DFT results

corundum-type gallium oxide, interstitial Al by DD-RSH-CAM + a hydrogenic model with r²SCAN's band mass (remark: a lower state may be missing; the host's gap may be too wide; this method missed its lab check) → (+2/+3) CTL above the VBM 5.74 eV, (+2/+3) CTL below the CBM 0.16 eV, (+1/+2) CTL above the VBM 5.83 eV, (+1/+2) CTL below the CBM 0.07 eV, (0/+1) CTL above the VBM 5.89 eV, (0/+1) CTL below the CBM 0.02 eV
underdense amorphous InGaZnO4 of density 4.75 g/cm³, O atom (bonded to 2 In and 2 Zn; 3.92 Å from the defect) at interstitial H (charge -1; as a hydroxyl; nearest metals Zn at 2.5 Å, In at 2.9 Å, Ga at 3.3 Å, Ga at 3.4 Å and Zn at 3.6 Å) by LAK on r²SCAN geometries (remark: such values missed their lab check; a learned potential made the glass; it may ionize in a larger cell; metals trap two of the electrons, and in HSE06 such forms are almost never as stable as charge +1) → ¹⁷O NMR quadrupolar coupling parameter C_Q -2.53 MHz